Compound & Space group & Theory & Result \\
\hline
Ge1 Sc2 Se1 & R-3m & HSE06 & lowest optical phonon at the zone centre (negative if imaginary) 143.1 cm⁻¹ \\
BaCaPtAl & R3m & r2SCAN & volume 33.8 Å³ per atom \\